* SnO$_{2}$ (stannic oxide) (P$\bar{3}$1m, #162): r²SCANh calculated energy gap 2.51 eV [measured: SnO2 (P42/mnm): band gap = 3.5 eV (n-type electrode)]
* TiW$_{3}$O$_{8}$ (P1, #1): HSE06 calculated energy gap 0.00 eV